DFT results

We ran LDA on InGa2Te3 (C2/m) and found that its maximum IR mode intensity is 121 km/mol per formula unit, its total IR intensity per unit volume is 3.64 km/mol per Å³, its IR intensity ratio I_max/ΣI is 18 % and its maximum zone-center phonon frequency without the nonanalytic correction is 262 cm⁻¹. We ran r²SCAN on YCu2Ge2 (I4/mmm) and found that its hyperbolic bandwidth is 0.00 eV, its CIELAB chroma is 4, its lightness L* is 74, its red–green coordinate a* is 4, its CIELAB b* is -1 and its lowest of the three principal plasma energies is 4.52 eV. We ran r2SCAN+U on Cu₂O₅V (Pnnm, no. 58) and found that its cell volume per atom is 13 Å³/atom. When Mg₂P₄SiSn (I-4, no. 82) is calculated with r2SCAN+rVV10, the theoretical density is 2.92 g/cm3, the formation energy with respect to competing phases is 4 meV/atom and the cohesive energy (E_coh) is 3.72 eV per atom.